Simulation summary

[DFT (r2SCAN)] amorphous InGaZnO_x (In/Ga/Zn molar ratio 1/4/1), O atom (bonded to 1 In, 1 Ga and 1 Zn at 1.83 to 2.08 Å), defect-free, quenched sample 8 (remark: such values missed their lab check; a learned potential made the glass): quadrupole coupling C_Q of ¹⁷O = 5.65 MHz, field-gradient asymmetry η = 0.25